First-principles data

Task: estimate the DFT-LDA result for Li2EuGeS4 [#121].
Answer: volume 19 Å³/atom

Q: What does r2SCAN+D4 give for Ba3NiTa2O9 [#164]?
A: The calculated least direct gap is 3.16 eV.